amorphous SiO2 with 4.1 OH per nm², reaction O-[C3H9Si]* + Ru(EtCp)2 → O-Ru(EtCp)* + [C3H9Si]EtCp (Ru(EtCp)2 = bis(ethylcyclopentadienyl)ruthenium) at a full inhibitor layer of hexamethyldisilazane (bound by SiMe3(NHSiMe3) + H* → SiC3H9* + SiC3H11N; 2.8 per nm²), 1.45 nm² cell, gas at 10 Pa / transition-state theory on HSE06-D3(BJ)//r2SCAN+rVV10 (remark: not checked against measurements; from a constrained structure, not a true saddle; one patch of a glass that a learned potential made; the final products' energy is unknown; the slab has a lower form; with estimated vibrations) / log10 of the net rate per site in s⁻¹, ignoring competing reactions (150 °C) -49.9 / log10 of the net rate per site in s⁻¹, ignoring competing reactions (250 °C) -41.0 / log10 of the net rate per site in s⁻¹, ignoring competing reactions (350 °C) -34.9
amorphous Si3N4 with 4.3 NH2 and 4.3 NH per nm², reaction [C2H3O2]* + MoO2Cl2 → Cl* + [C2H3O2]MoO2Cl at a full inhibitor layer of acetic acid (bound by AcOH + NH2* → C2H3O2* + NH3; 4.3 per nm²), 1.16 nm² cell, gas at 10 Pa / transition-state theory on optB88-vdW//r2SCAN+rVV10 (remark: not checked against measurements; from a constrained structure, not a true saddle; its edge-sharing tetrahedra may be unusually reactive; one patch of a glass that a learned potential made; the slab has a lower form; with estimated vibrations) / log10 of the net rate per site in s⁻¹, ignoring competing reactions (250 °C) -9.0 / log10 of the net rate per site in s⁻¹, ignoring competing reactions (400 °C) -7.0 / log10 of the net rate per site in s⁻¹, ignoring competing reactions (550 °C) -5.7